{"formula": "CuV2O6 (copper metavanadate)", "sg": "P-1", "case": "start: r²SCAN", "xc": "spin-polarised G₀W₀@r²SCAN (with r²SCAN+U's spin-orbit coupling added)", "r2SCAN+G0W0 band gap with SOC [eV]": 2.61, "conduction band edge spin splitting (r2SCAN+G0W0 with SOC) [eV]": 1.04, "E(lowest empty d) − E_CBM (G₀W₀/r²SCAN + SOC) [eV]": 0.00}